* cubic BaTiO₃ [Pm3̄m], (111) in-plane biaxial strain of +2.4%, no out-of-plane cell relaxation: PBE energy relative to the unstrained cell 17.06 meV/atom, mean in-plane stress, positive in tension 8.648 GPa
* Pb2ZrTiO6 [R3m], +0.5% biaxial strain in the (0001) plane: PBE calculated smallest direct gap 2.804 eV
* CoAg [R3̄m]: PBEsol density of states within about 0.2 eV of the Fermi level 1.102 states/eV per atom, mean Fermi velocity 3.303 10⁵ m/s, spin polarisation near the Fermi level -73.03 %, largest spin moment on one atom 1.839 μB
* WMoO₆ [I4/mmm], (100) plane strained biaxially by -1.5%: SevenNet-l3i5 (machine-learned potential) energy relative to the unstrained cell 7.974 meV/atom, mean in-plane stress, positive in tension -6.060 GPa